First-principles data

When an In atom (neighbours O at 2.03, 2.10 and 2.14 Å; H at 1.74 Å; nearest metal Zn at 3.25 Å; 1.74 Å from the defect) at an O vacancy holding one H (charge -1; as H on metal; the missing O was bonded to 3 In; nearest metals In at 1.8 Å, In at 2.1 Å, In at 2.7 Å, In at 3.5 Å and In at 3.6 Å) in amorphous In-Zn mixed oxide with a molar In-to-Zn ratio of 2:1 is calculated with LAK ΔSCF on r²SCAN geometries (remark: not checked against measurements; a learned potential made the glass; it may ionize in a larger cell; metals trap two of the electrons, and in HSE06 such forms are almost never as stable as charge +1; without the cell's charged background, about 0.2 eV higher per unit of positive charge), the core-level In 3d binding-energy shift (relative to its element's mean in the defect-free film) is -0.15 eV.
We ran HSE06 on an O vacancy near the interface of amorphous SiO2 on β-Ga2O3(-201) (0.4 Å into the amorphous SiO2 from interface 2, at a site bonded to 2 Ga + 1 Si) (remark: one site in one model) and found that its net spin moment (charge state +2) is 0.00 μB and its shortest distance across the vacancy, Ga-Ga (charge state +2) is 3.04 Å.
We ran harmonic transition-state theory on rev-vdW-DF2 on the bond-breaking step that turns adsorbed HCN into adsorbed CH plus nitrogen adatom on Si/Ti-terminated Ti5Si3(0001) (remark: this method missed its lab check on barriers; the program warned about an electronic state; an adsorbed atom has sunk below the surface) and found that its log10 of the backward rate constant in s⁻¹ (300 °C, per site at unit coverages) is -20.7.
When P substituting for Si at an a-type threading edge dislocation (TED) in silicon carbide [P63mc, #186] (4H stacking, [0001] line with b = 1/3⟨11-20⟩, glide on (1-100), lowest-energy reconstruction found for the core, single defect per 10.1 Å length of dislocation) is calculated with HSE06 on r²SCAN geometries (remark: not checked against measurements), the most stable charge state (at the core, Fermi level at mid-gap) is 0.00 e, the most stable charge state (in the bulk, Fermi level at mid-gap) is 1 e, the transition level above the bulk valence band (+1/0, at the core) is 1.52 eV and the transition level above the bulk valence band (0/-1, at the core) is 1.57 eV.